(0001) surface of β-Si$_{3}$N$_{4}$ bearing 6.0 NH$_{2}$ and 6.0 NH per square nanometer, band of the bend of NH bonded to two Si (the 4th highest in wavenumber of 4 such; one mode per cell) at the reacting site after the step N-H* + Si(nPr)Cl3 → N-Si(nPr)Cl2* + HCl, 1.5 nm² cell | rev-vdW-DF2 (remark: not checked against measurements; the product may have lower forms) | absolute IR intensity A per cell (E-field perpendicular to the surface): 1.6 km/mol
reaction RuCp(CO)* → Ru(Cp)* + CO* on Ru(0001) | harmonic transition-state theory on r2SCAN+rVV10//rev-vdW-DF2 (remark: the same calculation in rev-vdW-DF2 missed its lab check on barriers) | log10(k$_{1}$/s⁻¹), forward step, T = 200 °C: 10.1 | log10(k$_{1}$/s⁻¹), forward step, T = 300 °C: 10.6 | log10(k$_{1}$/s⁻¹), forward step, T = 400 °C: 11.0 | log10(k$_{rev}$/s⁻¹) at 300 °C, per site at unit coverages: 9.1